Calculated properties

The etch step (*O)3Si(OH) + H2O(g) + H2O(g) → (*O)2Si(OH)2 + *OH + H2O(g) (H2O breaking the Si-O back bond, with a second H2O as the proton's relay) on α-quartz SiO$_{2}$(10$\bar{1}$0) with 7.6 vicinal silanols per nm² (periodic slab with a lateral area of 1.31 nm²) was studied in r²SCAN+rVV10, where its E$_{HOMO}$ (slab, before reaction, vs. vacuum) equals -8.50 eV, its slab LUMO energy vs. vacuum before the reaction step equals -2.06 eV, its highest occupied energy level of the slab relative to vacuum after the reaction step and removal of any gaseous product equals -7.97 eV and its vacuum-referenced energy of the slab's lowest unoccupied state after reaction and desorption of any volatile product equals -1.70 eV.